DFT results

ZrSiC2 (R3m); PET-MAD-S 1.6 (machine-learned potential); formation energy per atom: -0.05 eV atom⁻¹
rhombohedral GeTe, ε_biax = +1.6% in the (11-20) plane; r2SCAN; lowest optical-branch frequency at the BZ center (negative for an imaginary mode): 104.0 cm-1
h-BN (P63/mmc), +1% uniaxial strain parallel to [11-20]; HSE06@PBE; calculated VBM–CBM gap: 4.74 eV; vs experiment: unstrained BN (hexagonal, P63/mmc): band gap 5.9 eV
Cd3HgS3Se (Pm); PET-OMat-S+D3(BJ) (machine-learned potential); formation energy per atom: -0.53 eV atom⁻¹
anti-Ruddlesden-Popper Ca4Sb2O, ε_biax = +1.6% in the (001) plane; PBE+D3(BJ); calculated VBM–CBM gap: 0.78 eV
ScGaAl2N4 (Pm), ε_biax = -1.6% in the (001) plane; PBE (remark: without LO-TO splitting); highest-frequency Γ mode without LO–TO splitting: 717 cm-1
Hf2Cd (I4/mmm); PBEsol; average DOS within approximately ±0.2 eV of the Fermi level: 0.695 states/eV per atom; avg. Fermi velocity v_F: 3.411 10⁵ m/s
In3GaN4 (Pm), ε_biax = +1% in the (001) plane; r2SCAN; atomic volume: 14.7 Å^3/atom